Computed values

1. HfGeSn2O8 [Immm, No. 71]: r2SCAN energy of mixing from HfSnO4 and GeSnO4 in the Cmmm structure 28.57 meV/atom